| Crystal | Symmetry | Method | Result |
|---|---|---|---|
| tetragonal ThAs2 | - | GGA-PBE | formation energy from the elements -1.05 eV per atom |
| SnBeK2Te4 | I-42m | r2SCAN+rVV10 | volume 31.6 Å³ per atom |